| Formula | Symmetry | System | Theory | Result |
|---|---|---|---|---|
| Ti3V2N4 | C2/m | (001) surface, 12.4 Å film | hybrid DFT (HSE06) | density of states N(E) averaged over approximately E_F ± 0.2 eV 0.330 states/eV per atom |
| Sr3Pd4Sb4 | Immm | neutral Sb vacancy (VSb) (5-fold site), 33-atom simulation cell, with respect to the elemental phases | DFT (PBEsol) | formation energy E_f 2.83 eV |
| GeSi3C | Cm | neutral C vacancy (VC) (next to 1 Ge and 3 Si), 40 atoms per supercell | hybrid DFT (HSE06) | density of states N(E) averaged over approximately E_F ± 0.4 eV 0.107 states/eV per atom |
| In3AlN4 | Pm | - | DSH | calculated widest DOS gap near the Fermi level E_F 1.526 eV; calculated gap between the highest occupied and lowest unoccupied levels 1.526 eV |
| LuWO4 | P2/c | Ta-for-W substitution (TaW), 1 in every 4 substituted | DFT (r2SCAN) | density of states N(E) averaged over approximately E_F ± 0.4 eV 0.339 states/eV per atom |
| NbWMo2Si2Ge6 | Imm2 | - | DFT (r2SCAN) | volume 14.9 Å3/atom |
| ordered Sc0.875In0.125N | Pmmm | neutral In-on-Sc antisite defect (InSc) (site 1 of 4), 32-atom simulation cell, with respect to the elemental phases | r²SCAN+D3(BJ)-ATM | formation energy E_f 4.81 eV |
| InAl2As3 | Pmn21 | - | HLE17 | directionally averaged hole effective mass (harmonic mean) 0.427 mₑ |